formula	case	functional	WF [eV]
YPdAs	(100) thin film, about 14 Å thick (on the ordered crystal's own axes), with Lu for the outermost Y	HSE06	2.47